Computed values

amorphous Ga-Zn mixed oxide with a molar Ga-to-Zn ratio of 5:1, Ga atom (bonded to 4 O; 3.82 Å from the defect) at an O vacancy holding two H (charge 0; as two H on metals; the missing O was bonded to 3 Ga; nearest metals Ga at 1.7 Å, Ga at 1.9 Å, Ga at 2.3 Å, Ga at 3.3 Å and Ga at 3.4 Å)
functional: LAK on r2SCAN geometries
remark: such values missed their lab check; a learned potential made the glass
quadrupole interaction constant C_Q of the ⁷¹Ga nucleus: 14.6 MHz

amorphous In-Ga-Zn-O (In:Ga:Zn = 2:1:3), Ga atom (bonded to 4 O; 3.88 Å from the defect) at an O vacancy (charge +2; the missing O was bonded to 2 In and 2 Zn; nearest metals In at 2.4 Å, In at 2.4 Å, Zn at 2.6 Å, Zn at 3.4 Å and Zn at 3.5 Å)
functional: LAK on r2SCAN geometries
remark: such values missed their lab check; a learned potential made the glass; the sign means little, as η is near 1
quadrupole interaction constant C_Q of the ⁷¹Ga nucleus: -14.3 MHz